Simulation summary

With ωB97M-V/SMD//B3LYP-D4 with no outer waters, we obtain for the [PO3(OH)]²⁻ anion in water (tetrahedral shape, 2S + 1 = 1) an intrinsic atomic orbital charge on P of 2.17 e, a mean intrinsic atomic orbital charge per oxo ligand of -1.22 e, an intrinsic atomic orbital charge on the hydroxide ligand of -0.52 e and an intrinsic atomic orbital charge on the most positive H of 0.405 e.